Simulation summary

vdW-DF2 gives CoCp2 adsorbed on bare Ir(111) (coverage 0.98 per nm², intact) (remark: partly dissociated, with a bond stretched by over 18%) a shortest interfacial Co-Ir bond, adsorbate Co to substrate Ir of 2.41 angstrom.